clean Cu2O(111), surface Cu atom (bonded to H and O, and to Si of the adsorbate; 0.6 Å below the adsorbate-free surface's top heavy atom) beside reacted SiH4 (split into SiH3 (on Cu and O) and H (on Cu)), coverage 0.81 per nm² by r2SCAN+rVV10 (remark: another termination may be more stable; the surface is metastable, as it has a lower form; includes a rearrangement of the slab; other products may be lower) => internuclear distance of the copper-hydrogen bond 1.59 Å, internuclear distance of the copper-oxygen bond 1.92 Å, surface–adsorbate Cu–Si bond length 2.52 Å
bare Cu(111), surface Cu atom (bonded to H and 9 Cu, and to Si of the adsorbate; 0.1 Å above the adsorbate-free surface's top heavy atom; one of 2 alike) beside intact adsorbed SiH2(NHtBu)2, coverage 0.67 per nm² by r2SCAN+rVV10 => internuclear distance of the copper-hydrogen bond 1.63 Å, min. Cu-Cu bond distance 2.51 Å, Cu-Cu bond length (max) 2.62 Å, surface–adsorbate Cu–Si bond length 2.35 Å